Simulation summary

ωB97M-V/SMD//B3LYP-D4 run on TS2 of the OH⁻-mediated Si-Si bond cleavage in water for the silicon model cluster SiH(SiH₃)₂-SiH₃, 1 further explicit water, etchant at 1 mol/L, associative path; at this point: Si-Si breaks finished: Wiberg bond index of the Si–Si bond to the leaving group = 0.53, intrinsic atomic orbital (IAO) charge on the Si center = 0.51 e, IAO atomic charge on the departing Si atom = -0.01 e
ωB97M-V/SMD//B3LYP-D4 run on TS2 of H₂O₂-mediated oxidation of the Si-Si bond in the Si(OH)₃-SiH(SiH₃)₂ cluster (silicon model) in aqueous solution, 3 further explicit waters, etchant at 1 mol/L, multistep oxidation; at this point: H transfer finished: Wiberg bond index of the Si–Si bond to the leaving group = 0.81, intrinsic atomic orbital (IAO) charge on the Si center = 1.55 e, IAO atomic charge on the departing Si atom = -0.09 e
ωB97M-V/SMD//B3LYP-D4 run on the first intermediate in the aqueous cleavage of the Si-Si bond of Si(OH)2-Si on an edge of a ten-atom cage cut from silicon and capped with H, as on a (100) face (a cluster model of silicon) by F⁻ with NH4⁺, 3 further explicit waters, etchant at 1 mol/L, its parts already together, associative path; at this point: adduct finished: Wiberg bond index of the Si–Si bond to the leaving group = 0.76, intrinsic atomic orbital (IAO) charge on the Si center = 1.26 e, IAO atomic charge on the departing Si atom = -0.12 e, Si–F Wiberg index for the newly created bond = 0.40
ωB97M-V/SMD//B3LYP-D4 run on third transition state in the aqueous cleavage of the Si-Si bond of SiF3-SiH(SiH3)2 (a cluster model of silicon) by F⁻, 3 further explicit waters, etchant at 1 mol/L, associative path; at this point: Si-Si breaks finished: Wiberg bond index of the Si–Si bond to the leaving group = 0.11, intrinsic atomic orbital (IAO) charge on the Si center = 2.04 e, IAO atomic charge on the departing Si atom = -0.44 e
ωB97M-V/SMD//B3LYP-D4 run on intermediate in the aqueous oxidation of the Si-Si bond of SiH(SiH3)F-SiH3 (a cluster model of silicon) by H2O2 with NH3, 3 further explicit waters, etchant at 1 mol/L, its parts already together, multistep oxidation; at this point: adduct finished: Wiberg bond index of the Si–Si bond to the leaving group = 0.95, intrinsic atomic orbital (IAO) charge on the Si center = 0.77 e, IAO atomic charge on the departing Si atom = 0.33 e, Si–O Wiberg index for the newly created bond = 0.43
ωB97M-V/SMD//B3LYP-D4 run on TS1 for OH⁻-induced cleavage of the Si-Si bond of the Si cluster model SiH(SiH₃)₂-SiH₃ in water, 4 further explicit waters, etchant at 1 mol/L, associative path; at this point: Si-O forms finished: Wiberg bond index of the Si–Si bond to the leaving group = 0.98, intrinsic atomic orbital (IAO) charge on the Si center = 0.17 e, IAO atomic charge on the departing Si atom = 0.39 e, Wiberg bond order of the Si–O bond being formed = 0.23